Computed values

With r2SCAN, we obtain for a (10-10)-oriented surface of hexagonal LaCo6Si4 (lanthanum cobalt silicide) (#187) (2 Co termination above Si, Si, 2 Co and Co) a work function Φ of 4.2 eV. With r2SCAN, we obtain for a (111)-oriented surface of cubic Y3Pd20P6 (yttrium palladium phosphide) (#225) (3 Pd termination above 3 Pd and 3 P) a work function Φ of 4.7 eV. With r2SCAN, we obtain for a (21-31)-oriented surface of rhombohedral Sr6Nb7O21 (strontium niobium oxide) (#148) (Sr6O7 termination above Nb7O14) a work function Φ of 1.1 eV. With r2SCAN, we obtain for a (0001)-oriented surface of hexagonal Ti2PdC (titanium palladium carbide) (#194) (Pd termination above Ti) a work function Φ of 4.0 eV. Calculations on a (101)-oriented tetragonal SrRuO3 surface (#140) (half a plane of Ru termination above O) with r2SCAN yield a work function Φ of 3.9 eV. When SrRuO3 (perovskite, Pnma) is measured, the work function is 5.2 eV. Calculations on a (001)-oriented surface of tetragonal BaCdSb2 (barium cadmium antimonide) (#139) (half a plane of Ba termination above Sb) with r2SCAN+rVV10 yield a work function Φ of 1.9 eV. Calculations on a (100)-oriented surface of cubic MnN (manganese nitride) (#216) (half a plane of N termination above Mn) with r2SCAN yield a work function Φ of 5.4 eV. With r2SCAN, we obtain for a (001)-oriented surface of tetragonal Zr2CoH5 (zirconium cobalt hydride) (#130) (CoH (out of CoH2) termination above 4 H) a work function Φ of 3.8 eV. Calculations on a (111)-oriented CsCl-type RuAl surface (half a plane of Ru termination above Al) with r2SCAN yield a work function Φ of 4.8 eV. With r2SCAN, we obtain for a (100)-oriented orthorhombic intermetallic Ti6Mn5Pt surface (#71) (Ti6Mn5Pt termination above Ti6Mn5Pt) a work function Φ of 4.4 eV. Calculations on a (001)-oriented surface of monoclinic RhIr5B4 (rhodium iridium boride) (#12) (half a plane of Ir termination above Ir and B) with r2SCAN yield a work function Φ of 5.0 eV. Calculations on a (001)-oriented surface of tetragonal DyOs2Si2 (dysprosium osmium silicide) (#139) (half a plane of Dy termination above Si) with r2SCAN yield a work function Φ of 2.5 eV.